compound, symmetry, case, theory, result
HfNb3S6, R-3, -, DFT-HSE06, "calculated direct gap Eg,dir 1.121 eV"
SbO₂At, Cmcm, biaxially strained by -2% in the (001) plane, r²SCAN+D3(BJ), mean atomic volume 19.6 Å³/atom
NbMoSiGe, Pmm2, -, PET-OMAD-S (machine-learned potential), min. optical phonon freq. at Γ (imag. as negative) 89.22 1/cm
SiSe₂, Ibam, -, DFT-HSE06, mean atomic volume 30.0 Å³/atom